First-principles data

We ran DFT (r2SCAN) on the Sn_{Cr} defect (site 1 of 2) in MnCr2GeTe6 (R3, #146) (1 of 6 replaced) and found that its N(E) within ~0.4 eV of E_F is 0.354 states/eV per atom, its spin polarization around the Fermi energy is 52.95 %, its total magnetic moment per cell is 24.27 μ_B and its maximum site-projected spin moment is 3.730 μ_B.
When the Ni_{Pd} defect (13-fold site) in Pd2Bi (P-62m, #189) (1 of 18 replaced) is calculated with r2SCAN+rVV10, the N(E) within ~0.4 eV of E_F is 0.487 states/eV per atom.
We ran SG4 on Mg10Ag12CdPb (C2/m, #12) and found that its N(E) within ~0.4 eV of E_F is 0.286 states/eV per atom.
We ran DFT (PBEsol) on Ba3Zn2Sn2 (C2/m, #12) and found that its N(E) within ~0.4 eV of E_F is 0.672 states/eV per atom.